DFT results

## sodium lanthanum tin oxide (NaLaSn2O6) [P4/mmm]
MACE-MPA-0 (machine-learned potential) results
ΔHf: -2.23 eV/atom

## Au4SnGeSb2 [Imma], Imma order with 62% unlike pairs
PBEsol results
average volume per atom: 21.6 Å3/atom

## intermetallic Sr2RhZn [R3m]
TM results
D(E) averaged from about 0.2 eV below to about 0.2 eV above EF: 0.756 states/eV per atom
average band velocity magnitude at EF: 3.989 10⁵ m/s

## Ni2CuIn5 [Imm2]
HSE06 results
ΔHf: -0.04 eV/atom

## Au2CdSiSe4 [I-42m]
MS0 results
average volume per atom: 24.9 Å3/atom

## Eu4Sb2O [I4/mmm]
HSEsol results
largest single-site spin moment (m_max): 6.739 μ_B

## C14H12O8S4 [P-1], +1% uniaxial strain along [001], other dimensions held
r2SCAN+D4 results
hole conductivity effective mass (directional harmonic mean): 2.256 m_0

## hcp Nb [P63/mmc]
PET-MAD-S 1.6 (machine-learned potential) results
ΔE vs. BCC: 308.7 meV atom⁻¹

## copper hydride (CuH) [P63mc], +2.4% biaxial strain in the (0001) plane, other dimensions held
WC results
computed min. direct gap: 1.450 eV

## lanthanum cobalt silicide (LaCoSi) [P4/nmm]
LDA results
magnetization M: 0.05 μB/atom

## intermetallic TaMn2In [P4/mmm], spins alternating (001) planes
r2SCAN results
magnetization M: 0.15 μB/atom

## intermetallic Ni3In2Sn3 [R-3m]
r2SCAN results
D(E) averaged from about 0.2 eV below to about 0.2 eV above EF: 0.486 states/eV per atom